Calculations on a nanosheet of Al3InGa2TeSe5 with PBE+D4 (remark: doubtful: it includes the strain energy of another functional's geometry) yield a mixing energy relative to isostructural In4Ga2TeSe5 and Al4Ga2TeSe5 sheets of -3.886 meV/atom. With r2SCAN meta-GGA, we obtain for Cd6SSe3Te2 in P3m1 an a of 4.410 Å and a c lattice constant of 21.62 Å. With r2SCAN meta-GGA, we obtain for a nanosheet of CrCo3S4Br4 a calculated electronic band gap of 0.22 eV. Calculations on a nanosheet of B3P2N in Cmcm (1L) with DFT-LDA yield an electron affinity χ of 3.78 eV. Calculations on a sheet of InBiPCl in R3m (1 layer) with r2SCAN+D3(BJ) (remark: doubtful: it includes the strain energy of another functional's geometry) yield a formation enthalpy of -0.33 eV atom⁻¹. With DFT-LDA, we obtain for the (0001) surface of 4H-Ag (16.3 Å slab) (remark: doubtful: the k-mesh, or the interpolation on it, may be too coarse) a work function φ of 4.97 eV. When Ag (Fm-3m) is measured, the work function is 4.26 eV (pure bulk). With r2SCAN meta-GGA, we obtain for the (100) surface of ZrO2 in Pca21 (7.9 Å film) an electron affinity χ of 3.54 eV. Measurements on ZrO2 (phase not stated) find an electron affinity of 2.5 eV. Calculations on a sheet of CrOCl in Pmmn (3 layers) with rVV10 yield an electron affinity χ of 5.10 eV.